crystal  space group  case  functional  remark  result  lab value
Li2TaNbO6  Amm2  neutral Nb-on-Li antisite, 30-atom cell  PBE  -  calculated largest energy gap near the Fermi level 2.219 eV; calculated occupied-unoccupied gap 0.330 eV  -
tantalum pentoxide(010) slab  Cmmm  19.5 Å film  BLYP  -  calculated bandgap 0.96 eV  bulk Ta2O5 (phase not stated): band gap 4.0 eV (approximate)
YScAl4N6  Cm  -  PBE  -  modulus of rigidity (Hill average) 78.45 GPa; Hill-averaged Young's modulus 203.6 GPa; ν_VRH 0.298  -
corundum-type indium oxide(0001) slab  -  7.3 Å film  PBE+D3  -  IP 6.80 eV  In2O3 (Ia-3): ionisation energy 8.15 eV
strontium nickel tungstate(100) slab  I4/m  11.2 Å film  PBE  not the ground state  net spin moment 0.20 μB/atom  -
Ta2Si  I4/mcm  (101) surface, 9.8 Å film  PBE  -  E_vac − E_F 3.98 eV  -
WSSe  P-3m1  sheet, 1 layer  LDA  -  cleavage energy E_cl 0.21 J/m²  -
MnZn  Pm-3m  neutral Mn-on-Zn antisite, 32-atom cell  PBEsol  -  average outward displacement of the defect's nearest neighbors -0.047 Å; maximum change in position of a host atom 0.047 Å  -